Calculated properties

With DFT (r2SCAN), we obtain for AgIn (space group P$\bar{3}$m1, #164) a V/N of 21.3 Å^3/atom. With DFT-PBEsol, we obtain for CoNiCu$_2$ (space group Pmmm, #47) a V/N of 10.9 Å^3/atom.